Task: estimate the r2SCAN result for Sn$_{2}$Pt$_{3}$Ge$_{2}$ [C2/m, monoclinic].
Answer: average net Bader charge per Pt atom -0.87 e, average net Bader charge per Sn atom 0.72 e and average net Bader charge per Ge atom 0.59 e